Simulation summary

- α-quartz SiO2 (P3_221), Se incorporated on the O sublattice (SeO), charge +1, spin 1/2, about C1 symmetry, nucleus: O with 2 Si at 1.60 to 1.63 Å, 2.96 Å from the atom with the most spin: r2SCAN on HSE06 geometries (remark: in a test radical the isotropic part was over 25% off the all-electron value) ¹⁷O A_iso -6.99 MHz, uniaxial hyperfine constant b of the oxygen-17 nucleus (A∥ = a + 2b) -5.06 MHz